DFT results

1. Y2C, (10-11)-oriented film, about 9 Å thick, with Lu for the outermost Y: hybrid DFT (HSE06) theoretical band-gap energy 0.00 eV
2. orthorhombic W3Ta13 [Amm2, orthorhombic]: DFT (r2SCAN) unit-cell edge length a 6.536 Å, b lattice parameter 9.259 Å, lattice constant c 9.299 Å
3. tetragonal Pt2MnSc [I4/mmm, tetragonal]: DFT (r2SCAN) formation energy from the elements -1.03 eV per atom
4. AgCl [R3m], (11-20) surface, 6.3 Å film: DFT (r2SCAN) theoretical direct band gap 2.351 eV; vs measured: bulk AgCl (Fm-3m): smallest direct gap = 5.15 eV
5. cubic Al3Fe2Si [Fd-3m, cubic], substitutional In on the Fe site, 1 in 8: r²SCAN+rVV10 (remark: doubtful: the average over energy may be far from the value at the Fermi level itself, and can even change the other way) electronic DOS in a window of about ±0.4 eV centered on the Fermi energy 0.481 states/eV per atom
6. monoclinic TiZr2Te6 [C2/m, monoclinic], two-dimensional (2D) nanosheet, 2 layers: DFT-LDA cleavage energy 0.31 J m⁻²
7. tetragonal Co3Fe [P4/nmm, tetragonal], neutral Fe monovacancy, 32-atom cell: DFT (r2SCAN) electronic DOS in a window of about ±0.4 eV centered on the Fermi energy 0.757 states/eV per atom, DOS spin polarization near EF -66.48 %, total spin moment per cell 65.79 μB, largest on-site spin moment 3.023 μB
8. Hf2MoRu [P4/mmm], (110) surface, 4.6 Å film: DFT (r2SCAN) nearest-neighbor distance averaged over all atoms 2.646 Å, geometric slab thickness excluding atomic radii 2.477 Å, minimum interatomic distance 2.645 Å
9. Sr3MgP [Pm-3m]: r²SCAN+SOC electronic DOS in a window of about ±0.4 eV centered on the Fermi energy 0.808 states/eV per atom
10. Sn2GeSi [P-6m2], neutral Sn vacancy (next to 3 Ge and 1 Sn), 32-atom cell, from the pure elements: r²SCAN+rVV10 (remark: doubtful: it includes the strain energy of another functional's geometry) defect formation energy 2.84 eV
11. tetragonal RuLaGe [P4/nmm, tetragonal], neutral H interstitial, 24-atom cell, from the pure elements: hybrid DFT (HSE06) (remark: doubtful: it includes the strain energy of another functional's geometry) defect formation energy -0.64 eV
12. orthorhombic NbTa2Ti3GeSi2 [Amm2, orthorhombic]: DFT (r2SCAN) K0 182 GPa
13. cubic Rb2PoBr6 [Fm-3m, cubic]: hybrid DFT (HSE06) volume 38.0 Å3/atom
14. tetragonal Ni4ScMg3 [P4/mmm, tetragonal], neutral Sc monovacancy, 32-atom cell, from the pure elements: DFT (r2SCAN) defect formation energy 3.39 eV
15. tetragonal Al2ZnW(100) surface [I-4m2, tetragonal], 7.4 Å film: HSEsol theoretical band-gap energy 0.00 eV
16. tetragonal In3Zr [I4/mmm, tetragonal], neutral H interstitial, 36-atom cell: DFT (PBEsol) electronic DOS in a window of about ±0.4 eV centered on the Fermi energy 0.347 states/eV per atom
17. Sn2ZnPdSr, (100)-oriented film, about 9 Å thick (on the ordered crystal's own axes), with Pt for the outermost Pd: DFT-LDA work function φ 3.75 eV
18. trigonal Ni3CaSr [P3m1, trigonal]: DFT (r2SCAN) unit-cell edge length a 4.032 Å, lattice constant c 8.369 Å, mass density 4.280 g/cm³, nearest-neighbor distance averaged over all atoms 2.495 Å, minimum interatomic distance 2.353 Å
19. cubic IrNb3 [Pm-3n, cubic], substitutional Ta on the Nb site, 1 in 24: DFT (PBEsol) unit-cell edge length a 5.112 Å, mean dopant–neighbour distance over the 14 closest atoms 2.969 Å, atomic volume change ΔΩ/Ω0 0.010 %
20. monoclinic Au3Rb2CsAs2 [C2/m, monoclinic]: hybrid DFT (HSE06) median optical transition energy 3.873 eV
21. tetragonal Cd3Mg2S5(100) surface [I-4m2, tetragonal], 8.2 Å film: WC surface energy 0.55 J m⁻²
22. tetragonal InAu5Ca4 [P4/mmm, tetragonal], neutral In monovacancy, 40-atom cell: DFT (PBEsol) electronic DOS in a window of about ±0.4 eV centered on the Fermi energy 0.522 states/eV per atom
23. hexagonal In2Ni3(10-11) surface [P63/mmc, hexagonal], 8.5 Å film: r²SCAN+rVV10 (remark: doubtful: it includes the strain energy of another functional's geometry) surface energy 1.59 J m⁻²
24. rhombohedral Cu2AgSr(11-20) surface [R3m, rhombohedral], 4.3 Å film: DFT (r2SCAN) nearest-neighbor distance averaged over all atoms 2.604 Å, geometric slab thickness excluding atomic radii 2.477 Å, minimum interatomic distance 2.361 Å